| Compound | Space group | Case | Theory | Density of states within about 0.4 eV of the Fermi energy [states/eV per atom] |
|---|---|---|---|---|
| tantalum disilicide (TaSi2) | P3212 | vanadium-for-silicon substitution, substitution level 1/18 | PBEsol | 0.354 |
| PdLaMg2 | Cmcm | Pb_Mg, substitution level 1/12 | optPBE-vdW | 0.588 |